* Zr2GeWN6 [R3]: at 0 K, r2SCAN largest clamped electro-optic coefficient 4.67 pm/V, clamped (n³r)_max 128.6 pm/V, max. n³r^S/ε (ε parallel to the field) 3.04 pm/V
* AuLi2Ge [F-43m, No. 216]: GGA-PBEsol phonon-limited (1/ρ)(dρ/dT) at T = 300 K 0.36 % per K